Calculated properties

tetragonal InSi₂TaO₈ (I4̄m2, #119), in the unit cell of BiSi₂TaO₈ | HSE06@PBE | computed energy band gap 5.11 eV
orthorhombic Ba₂ZnBiSb (Ima2, #46), (100) in-plane biaxial strain of +1.2% | GGA-PBE | E_strained − E_unstrained 2.132 meV per atom | average of the two in-plane principal stresses (tension taken as positive) 0.764 GPa
Ir6MoSi6 (P6/mmm) | r²SCAN (remark: doubtful) | enthalpy of formation -0.29 eV per atom
rhombohedral GeSb₂S₄ (R3m, #160) | r²SCAN (remark: doubtful: the gap is so narrow that the bands may be inverted) | hole eff. mass (directional harmonic avg.) 0.417 mₑ